Computed values

crystal & space group & system & functional & result \\
\hline
SnAgAu4 & C2/m, monoclinic & (010) slab, 13.2 Å thick film & HSE & electron work function 4.69 eV \\
CdPbI4 & C2/m, monoclinic & two-dimensional crystal, N = 2 layers & HSE06+D3 & average nearest-neighbor distance 3.056 Å; thickness d from the bottommost to the topmost atom 10.80 Å; average interlayer distance d 7.158 Å \\